| Formula | Space group | System | Method | Remark | Result |
|---|---|---|---|---|---|
| TiTaCSe2 | P3m1 | - | HSE06+D3(BJ) | - | volume 16 Å³/atom |
| rhombohedral Sc2Fe3Ir | #166 | - | SevenNet-l3i5 (machine-learned potential) | - | bulk modulus 134 GPa |
| Na2SnGeCl6 | R3 | -0.5% uniaxial strain along [1-100] | PET-OMat-S (machine-learned potential) | - | volume 31 Å³/atom |
| NbAu | P4/mmm | - | hybrid DFT (HSE06) | without LO-TO splitting | top optical phonon 178 cm-1 |